Computed values

According to r²SCAN, an In atom (with a share of the trapped electrons; neighbours O at 2.12, 2.23, 2.25, 2.25 and 2.29 Å; nearest metal Zn at 3.07 Å; 2.61 Å from the defect) at interstitial H (charge -1; as a hydroxyl; nearest metals In at 2.5 Å, In at 2.6 Å, In at 2.6 Å, In at 2.7 Å and Zn at 3.4 Å) in amorphous In-Ga-Zn-O (In:Ga:Zn = 5:1:3) (remark: such values missed their lab check, which had only other elements; a learned potential made the glass; it may ionize in a larger cell; metals trap two of the electrons, and in HSE06 such forms are almost never as stable as charge +1; includes a lasting rearrangement of the glass; the sign means little, as η is near 1) has a nuclear quadrupole interaction constant C_Q(¹¹⁵In) of 121 MHz and an asymmetry parameter η of the electric field gradient tensor of 0.95. According to optB88-vdW//rev-vdW-DF2, CH4 adsorbed on Si/Ti-terminated C54-TiSi2(131) (axes a < b < c) (remark: the same calculation in rev-vdW-DF2 missed its lab check) has an adsorption energy (negative values indicate binding) of -0.46 eV. According to HSE06 on r2SCAN geometries, the 60 In atoms in amorphous In-Ga-Zn-O (In:Ga:Zn = 10:1:1) (pristine, quenched model 2) (remark: such values missed their lab check, which had only other elements; a learned potential made the glass) has a site-averaged absolute value of C_Q for ¹¹⁵In (all In sites) of 208 MHz, an average absolute ¹¹⁵In NQCC (C_Q) across the 29 sites bonded to 5 O atoms of 222 MHz and an average absolute ¹¹⁵In NQCC (C_Q) across the 28 sites bonded to 6 O atoms of 193 MHz. According to scalar-relativistic r2SCAN, a pair of neutral Br and Ta atoms in vacuum (lowest-energy state found, μ > 0 for Ta(δ+) polarity) has a net electric dipole at a pair distance of 1.4 Å of -0.09 D, a net electric dipole at a pair distance of 1.5 Å of 0.11 D, a net electric dipole at a pair distance of 1.6 Å of 0.18 D, a net electric dipole at a pair distance of 1.8 Å of 0.18 D, a net electric dipole at a pair distance of 2 Å of 0.83 D and a net electric dipole at a pair distance of 2.2 Å of 1.59 D. At the LAK on r2SCAN geometries level, a Ga atom (bonded to 4 O; 2.46 Å from the defect) at interstitial H (charge -1; as a hydroxyl; nearest metals Ga at 2.4 Å, Ga at 2.5 Å, Ga at 2.5 Å, Ga at 2.8 Å and In at 2.9 Å) in amorphous In-Ga oxide (In:Ga = 1:1) (remark: such values missed their lab check; a learned potential made the glass; it may ionize in a larger cell; metals trap two of the electrons, and in HSE06 such forms are almost never as stable as charge +1; includes a lasting rearrangement of the glass) shows a ⁷¹Ga QCC (C_Q) of 16.7 MHz. According to B2GP-PLYP-D3(BJ)//ωB97X-D3(BJ), the gas-phase dissociative ionization e⁻ + ZnEt(OiPr) → Zn(OiPr) + C2H5⁺ + 2 e⁻ (remark: not checked against measurements) has a thermochemical reaction threshold ΔE(0 K) of 10.98 eV. According to r2SCAN-D4//ωB97X-D3(BJ), the gas-phase ion-pair dissociation e⁻ + GeH3(NCO) → GeH2(NCO)⁺ + H⁻ + e⁻ (remark: not checked against measurements) has a thermochemical reaction threshold ΔE(0 K) of 10.61 eV. At the HSE06 on r2SCAN geometries level, an H atom (of a hydroxyl; nearest O at 0.973 and 2.25 Å; its O has Zn at 1.93 Å (which has 4 O), In at 2.25 Å (5 O), In at 2.33 Å (4 O)) at interstitial H (charge -1; as a hydroxyl; nearest metals Zn at 2.4 Å, Ga at 2.6 Å, In at 2.6 Å, In at 2.9 Å and Zn at 3.2 Å) in InGaZnO4 in the amorphous state (remark: such values missed their lab check, which had only other elements; a learned potential made the glass; it may ionize in a larger cell; metals trap two of the electrons, and in HSE06 such forms are almost never as stable as charge +1; includes a lasting rearrangement of the glass) shows a quadrupolar coupling C_Q(²H) of 0.277 MHz and an asymmetry parameter η of the electric field gradient tensor of 0.04.